First-principles data

r²SCAN+rVV10 shifted to the HSE06 gap gives C16H22Cl2N2O6PdS2 (P-1) a RI at 589 nm (vibration direction 42° from a) of 1.61, a refractive index (589 nm, 20° from c) of 1.86 and an index of refraction at 589 nm along a principal axis tilted 48° from b of 1.88. r²SCAN shifted to the HSE06 gap gives K3H5P4O14 (C2/c) a RI at 589 nm (vibration direction 18° from a) of 1.51, a n_b(589 nm) of 1.52 and a refractive index (589 nm, 21° from c) of 1.54.